DFT results

reaction HfF<sub>4</sub>(PH<sub>3</sub>)(g) + e⁻ → HfF<sub>3</sub>(PH<sub>3</sub>)⁺(g) + F⁻(g) + e⁻
functional: PBE0-D3(BJ)//ωB97X-D3(BJ)
remark: not checked against measurements
0 K thermochemical limit for the reaction: 9.63 eV

dissociative electron ionisation of an isolated ZrF<sub>4</sub>(OH<sub>2</sub>) molecule into ZrF<sub>3</sub>(OH<sub>2</sub>)⁺, atomic fluorine and 2 outgoing electrons
functional: B2GP-PLYP-D3(BJ)//ωB97X-D3(BJ)
remark: not checked against measurements
0 K thermochemical limit for the reaction: 12.98 eV

gas-phase ion-pair formation e⁻ + AlHEt → AlH⁻ + C2H5⁺ + e⁻
functional: r2SCAN-D4//ωB97X-D3(BJ)
remark: not checked against measurements
0 K thermochemical limit for the reaction: 9.69 eV

process PH<sub>2</sub>(g) + e⁻ → PH(g) + H⁺(g) + 2e⁻
functional: CCSD(T)//ωB97X-D3(BJ)
remark: not checked against measurements
0 K thermochemical limit for the reaction: 16.84 eV

reaction SiF<sub>3</sub>O(g) + e⁻ → SiOF<sub>2</sub>(g) + F⁻(g)
functional: ωB97M-V//ωB97X-D3(BJ)
remark: not checked against measurements
0 K thermochemical limit for the reaction: 0.86 eV

dissociative (e,2e) ionization of gas-phase Ru(NH<sub>2</sub>) to Ru⁺ and neutral NH<sub>2</sub>
functional: PBE0-D3(BJ)//ωB97X-D3(BJ)
remark: not checked against measurements; an atom's spin-orbit lowering may be too small
0 K thermochemical limit for the reaction: 9.93 eV

gas-phase EI fragmentation pathway MoCl(CO)₃ + e⁻ → Mo(CO)₃ + Cl⁺ + 2e⁻
functional: CCSD(T)//ωB97X-D3(BJ)
remark: not checked against measurements
0 K thermochemical limit for the reaction: 16.49 eV

gas-phase ion-pair formation e⁻ + MoO2(OiPr) → MoO(OiPr)⁺ + O⁻ + e⁻
functional: B2GP-PLYP-D3(BJ)//ωB97X-D3(BJ)
remark: not checked against measurements
0 K thermochemical limit for the reaction: 12.59 eV